the reaction AlH3(N(CH3)3)* → AlH3* + N(CH3)3* on Al-terminated θ-CuAl2(001) precovered with 2.2 acac per nm², 1.83 nm² cell, acac: acetylacetonate by harmonic transition-state theory on r2SCAN+rVV10//rev-vdW-DF2 (remark: the same calculation in rev-vdW-DF2 missed its lab check on clean surfaces' barriers; the surface itself rearranges; the layer rearranges into a higher form than its reference, and a lower one may exist; the layer has a lower arrangement that the search missed; only an estimate, as no saddle converged; may be too fast, as any rise to the separated fragments isn't counted) → log10 of the forward rate constant in s⁻¹ at 200 °C 1.6, log10 of the forward rate constant in s⁻¹ at 300 °C 3.8, log10 of the forward rate constant in s⁻¹ at 400 °C 5.3
dissociation of adsorbed SiCl2I2 into adsorbed SiClI2 and Cl on the Ni/Si-terminated NiSi(111) surface by rev-vdW-DF2 (remark: this method missed its lab check; a lower path, on which other bonds change too, may exist; only an estimate, as no saddle converged) → forward barrier Ea,fwd, referenced to the adsorbed reactant 0.46 eV, transition-state level on the energy profile, with the gas-phase reactant as zero -0.22 eV
single Cu adatom on W(110) with 0.25 ML Ge substituted into the top layer by r2SCAN+rVV10 (remark: the added element's arrangement is assumed) → energy change for site exchange with a surface atom -0.373 eV
adsorbed CH3CH2CH2CH on Ir(211) by r2SCAN+rVV10//rev-vdW-DF2 (remark: the same calculation in rev-vdW-DF2 missed its lab check) → formation energy with CH4(g) and H2(g) as reference states 1.75 eV
amorphous HfO2 on an amorphous InGaZnO4 substrate, Ga atom (bonded to 3 O at 1.80 to 1.82 Å and 1 F at 1.88 Å; bonded to the added F; 3.3 Å into the amorphous InGaZnO4 from the interface) at an O vacancy with added F (charge +1; 2.6 Å into the amorphous InGaZnO4 from the interface) in a stack by r2SCAN ΔSCF on HSE06 geometries (remark: atoms' shifts narrowly missed their lab check; one small model of the interface; includes a wider rearrangement of the stack) → Ga 2p core-level shift (CLS) referenced to the same atom in the defect-free cell 0.78 eV
a-InGaO (In:Ga = 1:2), Ga atom (bonded to 4 O at 1.84 to 1.89 Å), no defects, quench #1 by r2SCAN with semicore states (remark: such values missed their lab check; a learned potential made the glass) → NQCC C_Q for Ga-71 -20.7 MHz
Σ27 (552)[1-10] symmetric tilt grain boundary in bcc Ta by DFT-PBEsol (remark: not checked against measurements; may depend on the cell's size) → work of separation, W_sep 4.38 J/m²
gas-phase dissociation SnMe3(NSi2H6) → SnMe3 + NSi2H6 by r2SCAN-D4//ωB97X-D3(BJ) (remark: not checked against measurements) → bond dissociation energy (BDE) at 0 K 3.48 eV
bare Ru(0001), surface Ru atom (bonded to 9 Ru, and to O and Al of the adsorbate; level with the adsorbate-free surface's top heavy atom) beside intact adsorbed AlMe2(OiPr), coverage 0.99 per nm² by r2SCAN+rVV10 (remark: at best metastable, as a reacted form is lower) → shortest Ru–Ru bond length 2.58 Å, longest Ru–Ru bond length 2.85 Å, Ru–O(ads) bond length 2.19 Å, Ru–Al(ads) bond length 2.62 Å
clean (110) surface of molybdenum, reaction HfCl4 → HfCl3* + Cl* at a full inhibitor layer of (dimethylamino)trimethylsilane (bound by SiMe3(NMe2) → SiC5H14N* + ½ H2; 2.0 per nm²), slab cell with a surface area of 1.54 nm² by rev-vdW-DF2//r2SCAN+rVV10 (remark: not checked against measurements; other bonds change too; the inhibitors move aside, over an unknown barrier; the top may be a constrained point on the way into the layer) → ETS relative to the separated reactants -0.11 eV, ΔETS, inhibited minus uninhibited surface, each at its best site 2.73 eV
unsupported (101) nanosheet comprising 5 cationic layers of t-HfO2 (P42/nmc), indices for (a, b, c) = (3.6, 3.6, 5.2) Å, 5 H2O(ads) per 45 Å² on each side by one-shot HSE06 on r2SCAN+rVV10 orbitals and geometries (remark: not checked against measurements; it may have no barrier to the lower form; some molecules are loosely bound and turn easily; sensitive to the arrangement of H; only metastable; the k-mesh can miss a band edge) → depth of the bulk conduction band minimum below the mean vacuum level of the two faces 1.45 eV
amorphous InGaZnO4 cooled from the melt at 3 K/ps, In atom (neighbours O at 2.08, 2.11, 2.21, 2.25, 2.42 and 2.46 Å; nearest metal Ga at 3.18 Å; 5.35 Å from the defect) at an O vacancy (charge +1; the missing O was bonded to 2 In, 1 Ga and 1 Zn; nearest metals Zn at 1.8 Å, In at 2.0 Å, Ga at 2.1 Å, In at 3.1 Å and Ga at 3.6 Å) by DFT (r2SCAN) (remark: a learned potential made the glass; it may ionize in a larger cell; this form is never the stable one in HSE06) → s-orbital spin population in the atom's PAW sphere 0.004 electrons, on-site p spin magnetisation within the PAW radius 0.001 electrons, d-projected spin population within the atomic PAW sphere 0.000 electrons
hydrogen-containing amorphous carbon (36 at.% H, cell formula C96H54), one CO2 molecule by PBE0-D3(BJ) on r2SCAN+rVV10 geometries (remark: not checked against measurements; the glass is a bond-switching model; for the intact gas, which may also react with the glass) → median percolation barrier for permeation through 5 glass cells, each measured from the free gas 1.90 eV, migration barrier from the lowest-energy site to the highest saddle point on the most favorable path through the glass, median across 5 simulation cells 1.78 eV
gas-phase dissociative ionization e⁻ + Se(SiMe3)Cl → SeCl⁺ + SiMe3 + 2 e⁻ by B2GP-PLYP-D3(BJ)//ωB97X-D3(BJ) (remark: not checked against measurements) → minimum energy thermochemically required for the reaction at 0 K 12.65 eV
Rh adatom on a free-standing GaSe monolayer containing a single top-layer Se vacancy by r2SCAN+rVV10 (remark: this method missed its lab check) → maximum binding energy over all sites, relative to the free atom (positive = bound) 6.71 eV, transition-state energy for penetration relative to the free atom -2.75 eV, energy relative to bulk Rh at its deepest site -0.92 eV, energy relative to bulk Rh at the transition state for passing through 3.03 eV, most favourable site energy, adatom on the perfect sheet taken as zero -4.03 eV, transition-state energy of through-layer migration, adatom on the pristine layer as reference -0.08 eV
clean Si0.5Ge0.5(001)-2×1, band of the Si-H stretch of SiH bonded to two Ge and Si (one mode per cell) at the reacting site after the step SiH2Cl2(g) → SiHCl2* + H* (at the two atoms of one dimer (bare Si and bare Si)), A_cell = 2.5 nm² by DFT-PBEsol (remark: not checked against measurements; the product may have lower forms; rough, from few k-points) → IR band intensity per simulation cell (sum over both field directions parallel to the surface) 10 km/mol